- AlH3(NEtMe2) adsorbed on α-cristobalite SiO2(101) with 4.9 single silanols per nm², coverage 0.61 per nm², intact: r2SCAN+rVV10 min. d(Al–O), adsorbate Al to surface O 2.25 angstrom, largest change in Al-N bond length on adsorption 0.071 angstrom, largest change in Al-H bond length on adsorption 0.044 angstrom
- Al(NMe2)3 adsorbed on Ir(111), with a quarter layer of O in fcc hollows (2×2), coverage 0.98 per nm², intact: rev-vdW-DF2 min. d(Al–O), adsorbate Al to surface O 1.80 angstrom
- Al(OMe)3 adsorbed on hydroxylated α-Al2O3(0001), with 15.3 bridging OH per nm², molecular adsorption, coverage 0.73 nm⁻²: r2SCAN+rVV10 min. d(Al–O), adsorbate Al to surface O 1.83 angstrom, shortest hydrogen bond donated by surface O-H groups, H···O distance 1.78 angstrom, largest change in Al-O bond length on adsorption 0.066 angstrom